PET-OMAD-S (machine-learned potential) predicts that LiInS2 [#31] has an isotropic shear modulus μ (Hill approximation) of 15.22 GPa, an E_Hill of 39.72 GPa, a Poisson's ratio (Hill) of 0.305, an aggregate compressional wave velocity VP of 3.980 km s⁻¹, a polycrystalline transverse sound velocity of 2.107 km s⁻¹ and a ΘD (elastic) of 248.3 K.
PET-OMat-S (machine-learned potential) predicts that KNaCd2BiAs [#44] has an isotropic shear modulus μ (Hill approximation) of 7.87 GPa, an E_Hill of 20.54 GPa, a largest normal-mode wavenumber at the simulation cell's Brillouin-zone center of 154.9 1/cm, a mixing enthalpy with respect to P4mm KNaCd2Bi2 and P4mm KNaCd2As2 of 16.86 meV atom⁻¹, a Poisson's ratio (Hill) of 0.304 and an aggregate compressional wave velocity VP of 2.329 km s⁻¹.
SevenNet-0 (machine-learned potential) predicts that Nb2AlN [#166] (remark: doubtful: it relaxed to a cell whose proportions differ from the given one's by over 8%) has an isotropic shear modulus μ (Hill approximation) of 42.62 GPa, an E_Hill of 119.1 GPa, a C11 of 230.7 GPa, a C12 of 155.1 GPa, a C13 of 169.9 GPa and a C33 of 310.7 GPa.
PET-OMat-S (machine-learned potential) gives ZnGa2STe3 [#1] an isotropic shear modulus μ (Hill approximation) of 21.00 GPa, an E_Hill of 51.56 GPa, a largest normal-mode wavenumber at the simulation cell's Brillouin-zone center of 290.5 1/cm, a Poisson's ratio (Hill) of 0.228, an aggregate compressional wave velocity VP of 3.437 km s⁻¹ and a polycrystalline transverse sound velocity of 2.041 km s⁻¹.
PBEsol predicts that ordered In0.2Ga0.8Sb0.4As0.6 [#160] has an isotropic shear modulus μ (Hill approximation) of 29.32 GPa, an E_Hill of 74.97 GPa, a C11 of 96.75 GPa, a C12 of 38.37 GPa, a C13 of 30.95 GPa and a C33 of 114.0 GPa.
MACE-MPA-0 (machine-learned potential) predicts that K2CdTiO4 [#82] (remark: doubtful: it relaxed to a cell whose proportions differ from the given one's by over 8%) has an isotropic shear modulus μ (Hill approximation) of 12.39 GPa, an E_Hill of 33.69 GPa, a C11 of 87.79 GPa, a C12 of 30.00 GPa, a C13 of 42.14 GPa and a C33 of 35.44 GPa.
PET-MAD-S 1.6 (machine-learned potential) gives AgAlSTe [#9] an isotropic shear modulus μ (Hill approximation) of 17.83 GPa, an E_Hill of 48.02 GPa, a Poisson's ratio (Hill) of 0.347, an aggregate compressional wave velocity VP of 3.987 km s⁻¹, a polycrystalline transverse sound velocity of 1.932 km s⁻¹ and a ΘD (elastic) of 219.3 K.
PET-MAD-S 1.6 (machine-learned potential) predicts that HfVCS [#187] has an isotropic shear modulus μ (Hill approximation) of 108.6 GPa, an E_Hill of 270.1 GPa, a C11 of 294.2 GPa, a C12 of 100.3 GPa, a C13 of 118.5 GPa and a C33 of 321.0 GPa.
MACE-MPA-0 (machine-learned potential) gives TaSiSb [#129] an isotropic shear modulus μ (Hill approximation) of 99.25 GPa, an E_Hill of 251.0 GPa, a C11 of 303.2 GPa, a C12 of 140.3 GPa, a C13 of 128.3 GPa and a C33 of 222.0 GPa.
HSE06 gives In6N2P3As [#156] an isotropic shear modulus μ (Hill approximation) of 33.24 GPa, an E_Hill of 87.31 GPa, a C11 of 119.0 GPa, a C12 of 57.28 GPa, a C13 of 48.90 GPa and a C33 of 156.2 GPa.
PET-OMat-S (machine-learned potential) gives W5Cu [Cmmm] an isotropic shear modulus μ (Hill approximation) of 84.73 GPa, an E_Hill of 228.7 GPa, a Poisson's ratio (Hill) of 0.349, an aggregate compressional wave velocity VP of 4.595 km s⁻¹, a polycrystalline transverse sound velocity of 2.210 km s⁻¹ and a ΘD (elastic) of 295.6 K.
MACE-MPA-0 (machine-learned potential) predicts that SrIrFeB2 [I-4m2] has an isotropic shear modulus μ (Hill approximation) of 50.80 GPa, an E_Hill of 127.7 GPa, a C11 of 204.1 GPa, a C12 of 25.79 GPa, a C13 of 45.77 GPa and a C33 of 148.4 GPa.
HSE06 predicts that TaCoGe [P63mc] has an isotropic shear modulus μ (Hill approximation) of 109.9 GPa, an E_Hill of 279.3 GPa, a C11 of 379.4 GPa, a C12 of 159.9 GPa, a C13 of 124.8 GPa and a C33 of 281.4 GPa.
PET-OMAD-S (machine-learned potential) gives Cs2SnCl4I2 [#139] an isotropic shear modulus μ (Hill approximation) of 5.68 GPa, an E_Hill of 14.35 GPa, a C11 of 19.31 GPa, a C12 of 6.02 GPa, a C13 of 7.48 GPa and a C33 of 12.26 GPa.
PBEsol predicts that KInSiGeO6 [#5] has an isotropic shear modulus μ (Hill approximation) of 49.61 GPa, an E_Hill of 127.2 GPa, a largest normal-mode wavenumber at the simulation cell's Brillouin-zone center of 961.6 1/cm, a mixing enthalpy with respect to C2/c KInGe2O6 and C2/c KInSi2O6 of 4.107 meV atom⁻¹, a Poisson's ratio (Hill) of 0.282 and an aggregate compressional wave velocity VP of 6.015 km s⁻¹.
GFN1-xTB (tight binding) predicts that B4P2AsSb [#156] has an isotropic shear modulus μ (Hill approximation) of 117.3 GPa, an E_Hill of 279.8 GPa, a C11 of 328.1 GPa, a C12 of 73.06 GPa, a C13 of 45.41 GPa and a C33 of 379.5 GPa.
PET-OMAD-S (machine-learned potential) gives Li6YLuBi4 [#12] an isotropic shear modulus μ (Hill approximation) of 21.79 GPa, an E_Hill of 54.95 GPa, a Poisson's ratio (Hill) of 0.261, an aggregate compressional wave velocity VP of 3.055 km s⁻¹, a polycrystalline transverse sound velocity of 1.738 km s⁻¹ and a ΘD (elastic) of 205.6 K.
PET-MAD-S 1.6+D3(BJ) (machine-learned potential) predicts that Ba3RaF8 [#221] has an isotropic shear modulus μ (Hill approximation) of 26.83 GPa, an E_Hill of 70.19 GPa, a largest normal-mode wavenumber at the simulation cell's Brillouin-zone center of 310.4 1/cm, a mixing enthalpy with respect to Fm-3m RaF2 and Fm-3m BaF2 of -11.96 meV atom⁻¹, a Poisson's ratio (Hill) of 0.308 and an aggregate compressional wave velocity VP of 4.222 km s⁻¹.
PET-MAD-S 1.6 (machine-learned potential) predicts that TiZn2Ge [#123] has an isotropic shear modulus μ (Hill approximation) of 55.15 GPa, an E_Hill of 140.8 GPa, a C11 of 193.5 GPa, a C12 of 70.71 GPa, a C13 of 69.56 GPa and a C33 of 146.8 GPa.
PBEsol predicts that AuBi3O6 [#10] has an isotropic shear modulus μ (Hill approximation) of 28.73 GPa, an E_Hill of 77.82 GPa, a Poisson's ratio (Hill) of 0.354, an aggregate compressional wave velocity VP of 3.566 km s⁻¹ and a polycrystalline transverse sound velocity of 1.694 km s⁻¹.
MACE-MPA-0 (machine-learned potential) gives ordered NaGa0.5Al0.5O2 [#82] an isotropic shear modulus μ (Hill approximation) of 35.73 GPa, an E_Hill of 92.23 GPa, a C11 of 139.6 GPa, a C12 of 41.71 GPa, a C13 of 63.38 GPa and a C33 of 72.94 GPa.
PBEsol predicts that Pt7Pd [#225] has an isotropic shear modulus μ (Hill approximation) of 70.83 GPa, an E_Hill of 195.9 GPa, a C11 of 347.1 GPa, a C12 of 245.3 GPa, a C44 of 88.37 GPa and a Poisson's ratio (Hill) of 0.383.
PET-OMAD-S (machine-learned potential) predicts that ordered Mg0.25Cd0.75PtIn [#215] has an isotropic shear modulus μ (Hill approximation) of 18.93 GPa, an E_Hill of 53.22 GPa, a largest normal-mode wavenumber at the simulation cell's Brillouin-zone center of 234.2 1/cm, a mixing enthalpy with respect to F-43m MgPtIn and F-43m CdPtIn of -2.556 meV atom⁻¹, a Poisson's ratio (Hill) of 0.406 and an aggregate compressional wave velocity VP of 3.386 km s⁻¹.
PET-OMAD-S (machine-learned potential) predicts that SrCaAgSb [#216] has an isotropic shear modulus μ (Hill approximation) of 23.37 GPa, an E_Hill of 58.28 GPa, a C11 of 74.28 GPa, a C12 of 20.42 GPa, a C44 of 21.26 GPa and a Poisson's ratio (Hill) of 0.247.
PET-OMat-S (machine-learned potential) predicts that KRhTe2 [#164] has an isotropic shear modulus μ (Hill approximation) of 21.57 GPa, an E_Hill of 55.15 GPa, a C11 of 83.62 GPa, a C12 of 33.32 GPa, a C13 of 24.13 GPa and a C33 of 54.47 GPa.
PET-OMat-S (machine-learned potential) predicts that AlNbO4 [#216] has an isotropic shear modulus μ (Hill approximation) of 21.00 GPa, an E_Hill of 58.51 GPa, a C11 of 109.1 GPa, a C12 of 82.52 GPa, a C44 of 28.54 GPa and a Poisson's ratio (Hill) of 0.393.
PET-OMat-S+D3(BJ) (machine-learned potential) gives Al3As2Sb [#156] an isotropic shear modulus μ (Hill approximation) of 34.97 GPa, an E_Hill of 89.03 GPa, a C11 of 117.2 GPa, a C12 of 40.71 GPa, a C13 of 35.47 GPa and a C33 of 130.4 GPa.
GFN1-xTB (tight binding) predicts that ordered C2Si0.5Ge2.5 [#8] has an isotropic shear modulus μ (Hill approximation) of 60.17 GPa, an E_Hill of 154.9 GPa, a Poisson's ratio (Hill) of 0.287, an empirically estimated Vickers hardness of 9.085 GPa, an aggregate compressional wave velocity VP of 6.314 km s⁻¹ and a polycrystalline transverse sound velocity of 3.451 km s⁻¹.
PET-OMat-S (machine-learned potential) gives HfRhCuSi2 [#119] an isotropic shear modulus μ (Hill approximation) of 61.17 GPa, an E_Hill of 163.8 GPa, a C11 of 203.6 GPa, a C12 of 144.8 GPa, a C13 of 140.8 GPa and a C33 of 285.6 GPa.
PBEsol predicts that BeCd2Hg3Te6 [#156] has an isotropic shear modulus μ (Hill approximation) of 14.68 GPa, an E_Hill of 39.55 GPa, a C11 of 63.10 GPa, a C12 of 32.83 GPa, a C13 of 30.02 GPa and a C33 of 77.72 GPa.
EAM (force field) gives PtPd6Cu [#225] an isotropic shear modulus μ (Hill approximation) of 56.84 GPa, an E_Hill of 154.7 GPa, a C11 of 228.0 GPa, a C12 of 163.5 GPa, a C44 of 83.05 GPa and a Poisson's ratio (Hill) of 0.361.
SevenNet-0 (machine-learned potential) predicts that CoSnCl4F2 [#2] has an isotropic shear modulus μ (Hill approximation) of 15.05 GPa, an E_Hill of 37.48 GPa, a largest normal-mode wavenumber at the simulation cell's Brillouin-zone center of 454.1 1/cm, a Poisson's ratio (Hill) of 0.246, an aggregate compressional wave velocity VP of 3.716 km s⁻¹ and a polycrystalline transverse sound velocity of 2.158 km s⁻¹.